Calculated properties

With PET-OMAD-S (machine-learned potential), we obtain for AlAs₇Ga₆ in R3m (uniaxial strain ∥ [11̄00]: +1.5%) an energy relative to the unstrained cell of 1.583 meV/atom and a uniaxial stress, positive in tension of 1.484 GPa.
Calculations on SrPd2As2 in I4/mmm with MS2 yield a volume of 19.6 Å³ per atom.
With GLLB-SC, we obtain for scheelite-type NaO4I in I41/a (remark: doubtful) a hole mass (harmonic mean over directions) of 5.905 m_e.
With r2SCAN+D3(BJ), we obtain for HfS₃TeW in P3m1 (P = 1 GPa) a lattice constant a of 3.470 Å, a lattice constant c of 12.23 Å, a density of 7.631 g/cm³, a mean distance to the nearest neighbour of 2.522 Å, a shortest distance from Te to its first shell of neighbours of 2.853 Å and a longest distance from Te to its first shell of neighbours of 2.853 Å.